[TM] Se1 Si1 Y2 (P4/mmm): mean atomic volume = 23.9 Å³/atom
[GAM] Al1 Ga2 Pd2 (P-3m1): mean atomic volume = 16.9 Å³/atom
[HSE06+D3(BJ)] Mo2 Nb1 Pt1 S8 (P-6m2): mean atomic volume = 17.4 Å³/atom
[DFT-PBEsol] Mg2 S3 Se1 Zn2 (P3m1): mean atomic volume = 21.7 Å³/atom